DFT results

## H2 adsorbed on Ru(0001) precovered with 11.8 F per nm², 1.02 nm² cell
rev-vdW-DF2 results
remark: this method missed its lab check on clean surfaces
adsorption energy (negative if bound): -0.05 eV